Q: What does r²SCAN+rVV10 give for AsH3 adsorbed on Si(100)-(2×1):H with one H per dimer atom (1.18 nm² cell)?
A: The closest approach of the molecule's As to any surface H atom is 2.92 Å.